According to rev-vdW-DF2, O* on Ir(211) with 12.8 pre-adsorbed F* per nm² (cell cross-section 1.09 nm^2) (remark: this method missed its lab check on clean surfaces; the layer rearranges into a higher form than its reference, and a lower one may exist) has a formation energy (reference species: H2O(g), H2(g)) of 1.06 eV and a weakening of adsorption relative to the clean surface (positive if weaker) of 1.26 eV.

According to HISS, H_i near the o-Hf0.5Zr0.5O2(100)/a-Al2O3 interface (3.5 Å into the amorphous Al2O3 from interface 1, bonded to 1 O at charge +1, bonded to 2 Al at charge -1, Fermi level at the VBM of orthorhombic Hf0.5Zr0.5O2, against H2 molecules) (remark: one site in one model; its depth differs with its charge; not checked against measurements) has a defect formation energy in charge state +1 of -3.90 eV.

According to DFT-HSE06, C in place of Si close to the boundary between the Al2O3 film and the 4H-SiC(0001) substrate (1.0 Å into the 4H-SiC from interface 1, the Si face, (0001), of 4H-SiC against Al2O3, at a site bonded to 3 C + 1 O, Fermi level at the VBM of 4H-SiC, against graphite and Si) (remark: one site in one model; not checked against measurements) has a defect formation energy in charge state +1 of 4.39 eV.

At the r2SCAN+rVV10//rev-vdW-DF2 level, O* on Mo(321) with 10.8 pre-adsorbed F* per nm² (cell cross-section 1.11 nm^2) (remark: the same calculation in rev-vdW-DF2 missed its lab check on clean surfaces) shows a formation energy (reference species: H2O(g), H2(g)) of -1.31 eV and a weakening of adsorption relative to the clean surface (positive if weaker) of 0.64 eV.

According to r2SCAN+rVV10//rev-vdW-DF2, atomic H adsorbed on Ru(10-15) precovered with 3.0 O per nm² (1.35 nm² cell) (remark: the same calculation in rev-vdW-DF2 missed its lab check on clean surfaces) has a formation energy E_f with respect to gaseous H2 of -0.67 eV and a weakening of adsorption relative to the clean surface (positive if weaker) of 0.08 eV.

At the r2SCAN+rVV10 level, interstitial oxygen near the interface between amorphous Al2O3 and monolayer MoS2 (2.1 Å into the amorphous Al2O3 from interface 1, bonded to 1 Al + 1 O at charge +2, bonded to 2 Al + 1 H at charge -2, Fermi level at the VBM of monolayer MoS2, against O2 molecules) (remark: one site in one model; not checked against measurements) shows a defect formation energy in charge state 0 of 1.06 eV.

At the r2SCAN+rVV10//rev-vdW-DF2 level, atomic H adsorbate on the Ni2Al3(10-11) surface with Al termination (remark: the same calculation in rev-vdW-DF2 missed its lab check) shows a formation energy E_f with respect to gaseous H2 of -0.48 eV.

According to rev-vdW-DF2, Hf(NH3)Cl adsorbed on the Hf/N-terminated HfN(100) surface (remark: this method missed its lab check) has a formation energy (reference phases: Hf(s), HCl(g), NH3(g), H2(g)) of -1.93 eV.

At the optB88-vdW//rev-vdW-DF2 level, Ni(tmeda)Cl adsorbed on Ni/Si-terminated NiSi(010) (axes b < a < c) (tmeda: tetramethylethylenediamine) (remark: the same calculation in rev-vdW-DF2 missed its lab check) shows an E_f [Ni(s)/CH4(g)/NH3(g)/HCl(g)/H2(g) references] of 2.51 eV.

According to DFT-r2SCAN, H_i in the interfacial region of HfO2 on Ge(001) (3.8 Å into the amorphous HfO2 from interface 1, the upper (001) face of Ge against HfO2, bonded to 1 O at charge +1, bonded to 3 Hf at charge -1, Fermi level at the VBM of Ge, against H2 molecules) (remark: one site in one model; includes a wider rearrangement of the stack; its rebonding leaves an atom further out short of a bond; not checked against measurements) has a defect formation energy in charge state 0 of 1.04 eV and a defect formation energy in charge state -1 of 1.00 eV.

According to rev-vdW-DF2, AlH(CH3)2Cl adsorbed on Al/Cu-terminated η2-CuAl(001) (axes b < c < a) (remark: this method missed its lab check) has a formation energy (reference phases: Al(s), CH4(g), HCl(g), H2(g)) of -1.71 eV.

According to DFT-r2SCAN, O2 as a molecular interstitial in an amorphous oxide with cation composition Ga:Zn = 1:1 (for EF at the CB minimum and a reservoir of O2 gas, at the edge of a void where it settles at charge 0 as triplet O2 with a 2.33 Å O–Zn bond, the remaining O having zero metal coordination) (remark: a learned potential made the glass; not checked against measurements, and a related check on crystals missed; without dispersion; one site in one model) has a formation energy in charge state 0 of 0.27 eV and a formation energy in charge state -1 of -0.73 eV.

At the HISS level, interstitial O near the interface of monoclinic ZrO2(001) on amorphous SiO2 (3.6 Å into the monoclinic ZrO2 from interface 1, bonded to 1 O + 3 Zr at charge +2, bonded to 3 Zr at charge -2, Fermi level at the VBM of monoclinic ZrO2, against O2 molecules) (remark: one site in one model; includes a wider rearrangement of the stack; the defect moves or rebonds away from this site; its depth differs with its charge; not checked against measurements) shows a defect formation energy in charge state -2 of 6.06 eV.

According to DD-PBE0, an interstitial O2 molecule in amorphous Ga-Zn oxide (Ga:Zn = 5:1) (at a site beside a void where it rests at charge 0 as a triplet O2 molecule, with O bonded to no metal, and O bonded to no metal, Fermi level at the conduction band minimum, against O2 gas) (remark: a learned potential made the glass; not checked against measurements, and a related check on crystals missed; without dispersion; one site in one model) has a formation energy in charge state 0 of 0.94 eV, a formation energy in charge state -1 of -1.12 eV and a formation energy in charge state -2 of -2.51 eV.

At the DFT-HSE06 level, Ga_Si near the SiO2/GaN heterointerface on the polar faces (3.5 Å into the amorphous SiO2 from interface 1, the Ga face, (0001), of GaN against SiO2, at a site bonded to 4 O, Fermi level at the VBM of GaN, against α-Ga and Si) (remark: one site in one model; a hybrid's energy for a metal is a doubtful reference; not checked against measurements) shows a defect formation energy in charge state 0 of 5.96 eV and a defect formation energy in charge state -1 of 6.49 eV.

According to HISS, oxygen vacancy (V_O) in amorphous tin zinc oxide with Sn:Zn = 2:1 (site-averaged, EF at the CBM, relative to ½O2) (remark: a learned potential made the glass; not checked against measurements) has a formation energy in charge state +2 of 3.44 eV.